## Ba3Fe2WO9 [P-3m1]
r2SCAN+U results
CBM effective mass: 3.90 m_0

## KScVCl$_{6}$ [P$\bar{3}$1c, #163]
r2SCAN+U+rVV10 results
CBM effective mass: 29.00 m_0

## K$_{3}$DyAs$_{2}$S$_{8}$ [C2/c, #15]
r2SCAN+rVV10 results
CBM effective mass: 1.10 m_0

## BaFe$_{2}$I$_{8}$ [C2/m, #12]
r2SCAN+U+rVV10 results
CBM effective mass: 2.90 m_0